With r2SCAN, we obtain for a (101) slab of Ni₃Pt₄Sn (I4/mmm) (outermost layer half a plane of Ni, subsurface Pt) a surface energy of 1.88 J/m².
With r2SCAN+rVV10 with HSE06 band edges, we obtain for Se vacancy in Ge3Te2Se (P-3m1) (remark: further charges may be stable) a transition level above valence band (+2/0) of 0.11 eV and a transition level below conduction band (+2/0) of 0.32 eV.
Calculations on the copper vacancy in Cu₂MgTiS₄ (I4̄2m) (in the growth that favours it most) with r2SCAN with HSE06 band edges yield a formation energy with Fermi level at valence band top (charge 0) of 1.34 eV and a formation energy with Fermi level at valence band top (charge -1) of 1.50 eV.
With r2SCAN, we obtain for a (001) slab of NbSb₂ (C2/m) (outermost layer Sb, subsurface Nb) a work function of 4.82 eV.